At the HSE06 ΔSCF level, an O atom (bonded to 1 H at 0.99 Å and 2 Si at 1.74 to 1.88 Å; bonded to the added H; 1.0 Å into the amorphous SiO2 from the interface) at interstitial H (charge +1; 1.3 Å into the amorphous SiO2 from the interface) in a stack of (110)Si/SiO2 structure (remark: atoms' shifts narrowly missed their lab check; one small model of the interface) shows an O 1s core-level shift relative to the same atom in the defect-free structure of 3.19 eV.
According to transition-state theory on optB88-vdW//r²SCAN+rVV10, the reaction MoOF4 → MoOF3* + F* on wurtzite CoO(0001) with 5.7 bridging OH per nm² (a model of cobalt's native oxide) (1.40 nm² cell, gas at 10 Pa) (remark: r2SCAN+rVV10 missed its lab check on sticking probabilities; a higher saddle may lie on the way; other bonds change too; this method nearly closes the oxide's gap) has a decadic logarithm of the reverse reaction rate constant, k in s⁻¹, at 250 °C of 7.5.
According to r²SCAN+rVV10//rev-vdW-DF2, MoBr4* decomposition to MoBr3* + Br* over Mo/N-terminated β-Mo2N(001) (remark: the same calculation in rev-vdW-DF2 missed its lab check; may include the slab's own magnetism; it probably has a faster way to split; a reactant or product has no intact minimum) has an intrinsic activation energy of the surface step, from the adsorbed reactant of 0.79 eV.
According to HSE06 on r²SCAN geometries, the 24 In atoms in underdense amorphous InGaZnO4 of density 5.53 g/cm³ (defect-free, quenched sample 2) (remark: such values missed their lab check, which had only other elements; a learned potential made the glass) has an average absolute nuclear quadrupole coupling constant C_Q of ¹¹⁵In across all sites of 210 MHz, a mean absolute ¹¹⁵In quadrupolar coupling constant C_Q over the 12 sites coordinated by 5 O atoms of 248 MHz and a mean absolute ¹¹⁵In quadrupolar coupling constant C_Q over the 12 sites coordinated by 6 O atoms of 173 MHz.
At the r²SCAN level, hcp Ru(0001) with an ordered adlayer of one H atom per primitive surface cell (primitive surface cell) (remark: not checked against measurements; the layer's order was imposed; the layer has no moiré or disorder to scatter from) shows a fraction of electron reflection that is interband of 0.06.
At the CCSD(T)//ωB97X-D3(BJ) level, the gas-phase dissociative electron attachment e⁻ + ZrMe3 → ZrMe2 + CH3⁻ (remark: not checked against measurements; a ground state's spin is unsure) shows a 0 K thermochemical threshold energy of 3.17 eV.
According to scalar-relativistic r²SCAN, an isolated neutral V–As atom pair (lowest electronic state found, spin-unrestricted) has a ⟨S**2⟩ at r = 2 Å of 2.47.
At the transition-state theory on HSE06-D3(BJ)//r²SCAN+rVV10 with a CCSD(T) cluster correction level, the reaction Al(CH3)3(g) + H* → Al(CH3)2* + CH4(g) (exchange with a surface group; the two bonds swap partners) at a surface C atom on 4H-SiC(000-1):H surface (0.98 nm² cell) (remark: not checked against measurements) shows a log10 of the reaction rate per free site (s⁻¹) from the gas phase at 1 Torr and 1100 °C of -4.2, a log10 of the reaction rate per free site (s⁻¹) from the gas phase at 1 Torr and 1350 °C of -3.5, a log10 of the reaction rate per free site (s⁻¹) from the gas phase at 1 Torr and 1600 °C of -3.0, a base-10 logarithm of the forward reaction rate constant (s⁻¹) from the adsorbed complex at 1100 °C of 5.3, a base-10 logarithm of the forward reaction rate constant (s⁻¹) from the adsorbed complex at 1350 °C of 6.1 and a base-10 logarithm of the forward reaction rate constant (s⁻¹) from the adsorbed complex at 1600 °C of 6.7.
According to HSE06, a N-for-O substitution in C-type Sc2O3 (in its lowest form at each charge) (remark: the supercell may bias an open shell's anisotropy; not checked against measurements) has a Fermi level above EV at which the stable charge state changes between +2 and 0, for a hydrostatic volume change of -1.5% of 1.854 eV, a Fermi level above EV at which the stable charge state changes between +2 and 0, for a hydrostatic volume change of +1.5% of 1.909 eV, a charge transition level ε(+2/0) relative to the VBM at -2% biaxial strain in the (001) plane, most favorable defect orientation of 1.871 eV, a charge transition level ε(+2/0) relative to the VBM at +2% biaxial strain in the (001) plane, most favorable defect orientation of 1.886 eV, a CTL (+2/0) from the valence band edge at -1% strain, [110] uniaxial loading, most favourable orientation of 1.892 eV and a CTL (+2/0) from the valence band edge at +1% strain, [110] uniaxial loading, most favourable orientation of 1.882 eV.
At the a collision-limit estimate on ωB97M-V//PBE0-D3(BJ) level, the gas-phase reaction NbCl5(NHMe2) → NbCl5 + HNMe2 (remark: not checked against measurements) shows a maximum possible log10 k∞ at 200 °C, k∞ in s⁻¹ of 5.7, a maximum possible log10 k∞ at 300 °C, k∞ in s⁻¹ of 7.9 and a maximum possible log10 k∞ at 400 °C, k∞ in s⁻¹ of 9.5.
According to r²SCAN+rVV10, perovskite-phase SrHfO3 with 1 calcium substituted for hafnium and 1 oxygen vacancy for every 8 formula units (lowest arrangement found, stress-free, space group P1, pseudocubic axes a ≤ b ≤ c) (remark: not checked against measurements; includes local shifts around the defects) has a mean polar off-centring of hafnium along the a axis of 0.033 Å, an avg. Hf polar shift ∥ b of 0.007 Å, an average polar shift of Hf in the c direction of 0.008 Å and a polarization P from ionic displacements and formal charges of 4.9 μC/cm2.
At the PBE0-D3(BJ)//ωB97X-D3(BJ) level, CrOBr2⁺ formation from gas-phase CrOBr3 (e⁻ + CrOBr3 → CrOBr2⁺ + Br + 2e⁻) (remark: not checked against measurements) shows a 0 K thermochemical threshold energy of 11.75 eV.
According to optB88-vdW//rev-vdW-DF2, PO adsorbed on Ir(211) (remark: the same calculation in rev-vdW-DF2 missed its lab check) has a reaction energy to form it from the gases H2O, PH3 and H2 of -2.46 eV.
At the r²SCAN level, an O vacancy (charge +1; the missing O was bonded to 2 In and 1 Ga; nearest metals Ga at 1.9 Å, In at 2.1 Å, In at 2.7 Å, Ga at 3.5 Å and Ga at 3.5 Å) in amorphous oxide of In and Ga in the atomic ratio 1:2 (remark: not checked against measurements; a learned potential made the glass; this form is never the stable one in HSE06) shows a square root of the second central moment of the full EPR spectrum due to In, Ga and H hyperfine interactions of 157.1 mT, an rms width of the whole ESR spectrum from In, Ga and H hyperfine coupling with the dominant nucleus omitted of 50.7 mT and a fractional spin participation ratio in a supercell of approximately 180 atoms of 0.043.
At the rev-vdW-DF2 level, the band of the wag of NH2 bonded to Si (mixed with the Si-N stretch of NH2 bonded to Si; the higher in wavenumber of 2 such; one mode per cell) at the reacting site after the step N-H* + MoO2Cl2 → N-MoO2Cl* + HCl on NH2/H-terminated Si(100)-(2×1) (one of each per dimer, all NH2 on the same side of the dimer row) (1.2 nm² cell) (remark: the product may have lower forms) shows a harmonic wavenumber of 625 cm-1.
At the rev-vdW-DF2 level, Al-terminated γ-TiAl(110) with one Al atom replaced by Mg at a depth of 2.7 Å (indices of the four-atom cell) (remark: this method missed its lab check on pure metals) shows a substitution energy of Mg for Al relative to bulk Mg and bulk Al of 1.29 eV and a segregation energy relative to the equivalent site 5.5 Å below the surface (negative if this site is favored) of -0.06 eV.